Simulation summary

Ti2Nb5Pd (I4/mmm, tetragonal) by r2SCAN meta-GGA => a-axis lattice constant 6.598 Å, cell length c 6.303 Å, density 8.068 g/cc, mean nearest-neighbor separation 2.815 Å, avg. distance from Ti to its 8 NNs 2.815 Å
Sc5SnBi4 (I4/m), Pb substituting for Bi, 1 in 12 by r2SCAN meta-GGA => a-axis lattice constant 9.466 Å, cell length c 5.982 Å, mean dopant-site bond length (CN = 6) 3.003 Å, volume change per atom -0.190 %
Nb5Si3 (P63/mcm), Pb substituting for Si, 1 in 12 by r2SCAN meta-GGA => a-axis lattice constant 7.595 Å, cell length c 5.286 Å, mean dopant-site bond length (CN = 11) 2.920 Å, volume change per atom 2.236 %
ordered W0.25Mo0.75Se1.5Te0.5 (Cm, monoclinic) by r²SCAN+D3(BJ) => a-axis lattice constant 27.39 Å, cell length b 3.359 Å, cell length c 5.808 Å
Sr4Sn4O11 (Pm, monoclinic), As incorporated on the Sn sublattice (As_Sn) (5-fold site), 1 in every 8 substituted by r2SCAN meta-GGA => a-axis lattice constant 5.789 Å, cell length b 7.962 Å, cell length c 5.796 Å, mean dopant-site bond length (CN = 5) 2.047 Å, volume change per atom 0.483 %
CsRb2OsO4 (I-4m2) by r2SCAN meta-GGA => a-axis lattice constant 6.616 Å, cell length c 7.728 Å
Zn2TiO4 (Fd-3m, cubic), Cd incorporated on the Zn sublattice (Cd_Zn), 1 in every 8 substituted by r2SCAN meta-GGA => a-axis lattice constant 8.508 Å, mean dopant-site bond length (CN = 6) 2.241 Å, volume change per atom 2.585 %
Rb2PbSnF6 (R3, rhombohedral), Cl incorporated on the F sublattice (Cl_F) (next to 1 Sn), 1 in every 24 substituted by DFT (PBEsol) => a-axis lattice constant 6.875 Å, cell length c 15.41 Å, mean separation between the doped site and its nearest neighbour (NN) 2.798 Å, volume change per atom 2.763 %